Within rev-vdW-DF2, AlH3(N(CH3)3) adsorbed on Ir(111) precovered with 1.9 hfac per nm² (1.61 nm² cell, hfac: hexafluoroacetylacetonate) (remark: it may split as it lands) is found to have a shortest bond from adsorbate Al to surface Ir of 2.42 Å, a shortest bond from adsorbate H to surface Ir of 1.64 Å, a Al-N bond length within the adsorbate of 1.96 Å, a C-N bond length within the adsorbate of 1.50 Å and a longest Al-H bond length within the adsorbate of 2.01 Å.